An O atom (bonded to 3 In and 1 Ga; 3.38 Å from the defect) at interstitial H (charge -1; as H on metal; nearest metals In at 1.8 Å, In at 2.1 Å, Zn at 2.9 Å, In at 3.4 Å and In at 3.5 Å) in InGaZnO4 (amorphous, low density, 5.53 g/cm³) was studied in HSE06 on r2SCAN geometries (remark: such values missed their lab check; a learned potential made the glass; usually not the lowest form at this charge), where its quadrupole coupling C_Q of ¹⁷O equals -2.79 MHz.
An O atom (bonded to 1 In and 2 Ga at 1.83 to 2.27 Å) in non-crystalline In-Ga oxide of metal composition In:Ga = 1:1 (melt-quench model no. 2, without defects) was studied in r2SCAN with semicore states (remark: such values missed their lab check; a learned potential made the glass), where its quadrupole coupling C_Q of ¹⁷O equals 4.19 MHz.
Within LAK on r2SCAN geometries, an O atom (bonded to 3 In and 1 Zn; 2.08 Å from the defect) at interstitial H (charge -1; as a hydroxyl; nearest metals Zn at 2.7 Å, In at 2.7 Å, In at 2.8 Å, Zn at 2.8 Å and In at 3.0 Å) in amorphous In-Zn oxide (In:Zn = 1:1) (remark: such values missed their lab check; a learned potential made the glass; it may ionize in a larger cell; metals trap two of the electrons, and in HSE06 such forms are almost never as stable as charge +1; includes a lasting rearrangement of the glass) is found to have a quadrupole coupling C_Q of ¹⁷O of 1.72 MHz.
Within LAK on r2SCAN geometries, an O atom (neighbours Zn at 1.93 Å (which has 4 O), Zn at 2.00 Å (4 O), In at 2.10 Å (5 O), Zn at 2.16 Å (5 O); 2.53 Å from the defect) at an O vacancy (charge +2; the missing O was bonded to 3 In and 2 Zn; nearest metals In at 2.5 Å, In at 2.5 Å, Zn at 2.5 Å, In at 2.6 Å and Zn at 2.7 Å) in amorphous In-Zn oxide (In:Zn = 1:5) (remark: such values missed their lab check; a learned potential made the glass) is found to have a quadrupole coupling C_Q of ¹⁷O of 2.75 MHz and a field-gradient asymmetry η of 0.44.